At the TASK level, an O vacancy with added S near the interface of HfO2/SiO2 on Si0.75Ge0.25(001) strained to Si (interface 1: top Si0.75Ge0.25(001) face/a-SiO2, site 0.1 Å into the SiO2) (remark: one site in one model; shallow levels aren't counted) shows a defect charge q stable over the whole Si0.75Ge0.25 bandgap of 0.00 e.